Calculated properties

At the vdW-DF2 level, TaPd2Ni [P4/mmm] shows a mean density of states in a window of roughly ±0.2 eV centred on E_F of 1.783 states/eV per atom, a mean magnitude of the group velocity on the Fermi surface of 1.613 10⁵ m/s, a spin polarization near the Fermi level of 23.55 % and a max. atomic spin moment m_s of 0.281 μB.
According to PBEsol, ordered Sn0.125Si0.875 [R3, rhombohedral] (on the lattice of GeSi7) has a mean density of states in a window of roughly ±0.2 eV centred on E_F of 0.155 states/eV per atom.